## tetragonal ordered BaS$_{0.8}$Te$_{0.2}$ (I4/m)
PET-OMAD-S (machine-learned potential) results
ΔE$_{f}$: -2.01 eV/atom

## MgAl2Se4 (I-42m)
r²SCAN results
ΔE$_{f}$: -1.15 eV/atom